Simulation summary

[HSE06 + spin-orbit coupling] Sr2GaGeP in P21/m, No. 11: relaxation-time-normalized electrical conductivity of the undoped crystal along its most conductive axis at 300 K = 0.0040 ×10¹⁸ per Ω m s, relaxation-time-normalized electrical conductivity of the undoped crystal along its most conductive axis at 600 K = 0.47 ×10¹⁸ per Ω m s, relaxation-time-normalized electrical conductivity of the undoped crystal along its most conductive axis at 900 K = 2.8 ×10¹⁸ per Ω m s, second-highest principal conductivity over scattering time at 300 K without doping = 0.00091 ×10¹⁸ per Ω m s, second-highest principal conductivity over scattering time at 600 K without doping = 0.097 ×10¹⁸ per Ω m s, second-highest principal conductivity over scattering time at 900 K without doping = 0.53 ×10¹⁸ per Ω m s
[r2SCAN + spin-orbit coupling] Ga2Te3 in Imm2, No. 44 (remark: The undoped crystal's own electrons and holes change the coefficient by 10 μV/K or more up to 10¹⁸ per cm³ at 600 K and up to 10¹⁹ at 900 K, and the second set's often at heavier doping and lower temperature too. Those values, of which some even have their sign reversed, hang on the gap, and on giving electrons and holes the same relaxation time. r2SCAN usually makes a gap too narrow. HSE06 gives these bands a gap of 0.92 eV): intrinsic c-axis conductivity per unit relaxation time (σc/τ) at T = 300 K = 0.00010 ×10¹⁸ per Ω m s, intrinsic c-axis conductivity per unit relaxation time (σc/τ) at T = 600 K = 0.055 ×10¹⁸ per Ω m s, intrinsic c-axis conductivity per unit relaxation time (σc/τ) at T = 900 K = 0.55 ×10¹⁸ per Ω m s
[HSE06 + spin-orbit coupling] Ba2ZnSb2 in Ibam, No. 72: intrinsic electrical conductivity divided by the relaxation time at 300 K = 2.3e-05 ×10¹⁸ per Ω m s, intrinsic electrical conductivity divided by the relaxation time at 600 K = 0.020 ×10¹⁸ per Ω m s, intrinsic electrical conductivity divided by the relaxation time at 900 K = 0.24 ×10¹⁸ per Ω m s
[r2SCAN + spin-orbit coupling] Mg3Hf2ZrN6 in C2/m, No. 12: intrinsic electrical conductivity divided by the relaxation time at 900 K = 0.0014 ×10¹⁸ per Ω m s
[r2SCAN + spin-orbit coupling] HfZrTiPd4As4 in Pm, No. 6 (remark: The undoped crystal's own electrons and holes change the coefficient by 10 μV/K or more up to 10²⁰ per cm³ at 300 K, up to 10²¹ at 600 K and up to 10²¹ at 900 K, and the second set's often at heavier doping and lower temperature too. Those values hang on the overlap, and on giving electrons and holes the same relaxation time. r2SCAN can close a real gap. HSE06 gives these bands no gap): relaxation-time-normalized electrical conductivity of the undoped crystal along its most conductive axis at 300 K = 20 ×10¹⁸ per Ω m s, relaxation-time-normalized electrical conductivity of the undoped crystal along its most conductive axis at 600 K = 23 ×10¹⁸ per Ω m s, relaxation-time-normalized electrical conductivity of the undoped crystal along its most conductive axis at 900 K = 28 ×10¹⁸ per Ω m s, second-highest principal conductivity over scattering time at 300 K without doping = 13 ×10¹⁸ per Ω m s, second-highest principal conductivity over scattering time at 600 K without doping = 17 ×10¹⁸ per Ω m s, second-highest principal conductivity over scattering time at 900 K without doping = 20 ×10¹⁸ per Ω m s
[HSE06 + spin-orbit coupling] Ru3Al2Si3 in P-1, No. 2: relaxation-time-normalized conductivity at 300 K (undoped, third-highest principal value) = 6.6e-06 ×10¹⁸ per Ω m s, relaxation-time-normalized conductivity at 600 K (undoped, third-highest principal value) = 0.012 ×10¹⁸ per Ω m s, relaxation-time-normalized conductivity at 900 K (undoped, third-highest principal value) = 0.19 ×10¹⁸ per Ω m s
[r2SCAN + spin-orbit coupling] In2Se3 in P-3m1, No. 164 (remark: The undoped crystal's own electrons and holes change the coefficient by 10 μV/K or more up to 10¹⁸ per cm³ at 300 K, up to 10²⁰ at 600 K and up to 10²⁰ at 900 K, and the second set's often at heavier doping and lower temperature too. Those values, of which some even have their sign reversed, hang on the gap, and on giving electrons and holes the same relaxation time. r2SCAN usually makes a gap too narrow. HSE06 gives these bands a gap of 0.60 eV): intrinsic electrical conductivity divided by the relaxation time at 300 K = 0.027 ×10¹⁸ per Ω m s, intrinsic electrical conductivity divided by the relaxation time at 600 K = 1.2 ×10¹⁸ per Ω m s, intrinsic electrical conductivity divided by the relaxation time at 900 K = 4.9 ×10¹⁸ per Ω m s
[HSE06 + spin-orbit coupling] CuCo4GaS8 in F-43m, No. 216: intrinsic electrical conductivity divided by the relaxation time at 900 K = 0.0014 ×10¹⁸ per Ω m s
[r2SCAN + spin-orbit coupling] InTe2Se in P21/m, No. 11 (remark: The undoped crystal's own electrons and holes change the coefficient by 10 μV/K or more up to 10²¹ per cm³ at 300 K, up to 10²¹ at 600 K and up to 10²¹ at 900 K, and the second set's often at heavier doping and lower temperature too. Those values, of which some even have their sign reversed, hang on the overlap, and on giving electrons and holes the same relaxation time. r2SCAN can close a real gap): intrinsic electrical conductivity divided by the relaxation time at 300 K = 740 ×10¹⁸ per Ω m s, intrinsic electrical conductivity divided by the relaxation time at 600 K = 730 ×10¹⁸ per Ω m s, intrinsic electrical conductivity divided by the relaxation time at 900 K = 730 ×10¹⁸ per Ω m s
[HSE06 + spin-orbit coupling] LaInSe2 in Amm2, No. 38: intrinsic c-axis conductivity per unit relaxation time (σc/τ) at T = 300 K = 0.0015 ×10¹⁸ per Ω m s, intrinsic c-axis conductivity per unit relaxation time (σc/τ) at T = 600 K = 0.075 ×10¹⁸ per Ω m s, intrinsic c-axis conductivity per unit relaxation time (σc/τ) at T = 900 K = 0.33 ×10¹⁸ per Ω m s
[r2SCAN + spin-orbit coupling] suredaite (PbSnS3) (remark: The undoped crystal's own electrons and holes change the coefficient by 10 μV/K or more up to 10¹⁸ per cm³ at 900 K, and the second set's often at heavier doping and lower temperature too. Those values hang on the gap, and on giving electrons and holes the same relaxation time. r2SCAN usually makes a gap too narrow. HSE06 gives these bands a gap of 1.56 eV): intrinsic a-axis conductivity normalised by the relaxation time τ at 600 K = 8.9e-05 ×10¹⁸ per Ω m s, intrinsic a-axis conductivity normalised by the relaxation time τ at 900 K = 0.0072 ×10¹⁸ per Ω m s, σb/τ (undoped, 600 K) = 0.00017 ×10¹⁸ per Ω m s, σb/τ (undoped, 900 K) = 0.013 ×10¹⁸ per Ω m s, intrinsic c-axis conductivity per unit relaxation time (σc/τ) at T = 600 K = 9.2e-05 ×10¹⁸ per Ω m s, intrinsic c-axis conductivity per unit relaxation time (σc/τ) at T = 900 K = 0.0069 ×10¹⁸ per Ω m s
[r2SCAN + spin-orbit coupling] WAlB MAB phase (remark: The undoped crystal's own electrons and holes change the coefficient by 10 μV/K or more up to 10²¹ per cm³ at 300 K, up to 10²¹ at 600 K and up to 10²¹ at 900 K, and the second set's often at heavier doping and lower temperature too. Those values, of which some even have their sign reversed, hang on the overlap, and on giving electrons and holes the same relaxation time. r2SCAN can close a real gap. HSE06 gives these bands no gap): intrinsic electrical conductivity divided by the relaxation time at 300 K = 200 ×10¹⁸ per Ω m s, intrinsic electrical conductivity divided by the relaxation time at 600 K = 200 ×10¹⁸ per Ω m s, intrinsic electrical conductivity divided by the relaxation time at 900 K = 210 ×10¹⁸ per Ω m s
[HSE06 + spin-orbit coupling] RuAl2 in I4/mmm, No. 139: intrinsic electrical conductivity divided by the relaxation time at 300 K = 0.00074 ×10¹⁸ per Ω m s, intrinsic electrical conductivity divided by the relaxation time at 600 K = 0.18 ×10¹⁸ per Ω m s, intrinsic electrical conductivity divided by the relaxation time at 900 K = 1.6 ×10¹⁸ per Ω m s
[r2SCAN + spin-orbit coupling] Ca2CdP2 in Cmc21, No. 36: intrinsic a-axis conductivity normalised by the relaxation time τ at 900 K = 0.00057 ×10¹⁸ per Ω m s, σb/τ (undoped, 900 K) = 0.00016 ×10¹⁸ per Ω m s, intrinsic c-axis conductivity per unit relaxation time (σc/τ) at T = 900 K = 0.00014 ×10¹⁸ per Ω m s
[HSE06 + spin-orbit coupling] Zr2Ni2AlSb in I-42d, No. 122: intrinsic a-axis conductivity normalised by the relaxation time τ at 600 K = 0.016 ×10¹⁸ per Ω m s, intrinsic a-axis conductivity normalised by the relaxation time τ at 900 K = 0.32 ×10¹⁸ per Ω m s, intrinsic c-axis conductivity per unit relaxation time (σc/τ) at T = 600 K = 0.011 ×10¹⁸ per Ω m s, intrinsic c-axis conductivity per unit relaxation time (σc/τ) at T = 900 K = 0.24 ×10¹⁸ per Ω m s
[r2SCAN + spin-orbit coupling] beta-CdUO4 (remark: The holes are so heavy that they may hop rather than move in bands, which the calculation assumes): intrinsic electrical conductivity divided by the relaxation time at 900 K = 9.8e-05 ×10¹⁸ per Ω m s